Ru (P63/mmc, No. 194), Mo_Ru + O_i defect complex, 96-site supercell, 1.92 Å apart, sharing no host neighbours, O beside 3 Ru | r2SCAN (remark: not checked against measurements) | binding energy (positive for attraction): 0.496 eV
Mo (Im-3m), C-H pair (interstitial C and interstitial H), 108-site supercell, 3.92 Å apart, sharing 1 host neighbour, C beside 6 Mo, H beside 4 Mo | r2SCAN (remark: not checked against measurements; the interaction reaches far, so further shells and periodic images may matter) | binding energy (positive for attraction): 0.098 eV